First-principles data

Calculations on InHOSe in #11 with MS2 yield a theoretical Eg (direct) of 1.163 eV.